First-principles data

DFT (PBEsol) gives L12 CrPt3 (biaxial ε_∥ = -0.75%, (001) plane) a lowest ω_opt(Γ) (< 0 if imaginary) of 122.5 cm⁻¹.

r2SCAN meta-GGA predicts that Mo2 Nb4 Ta3 (P-3m1) has an intrinsic resistivity at 300 K of 20 μΩ-cm.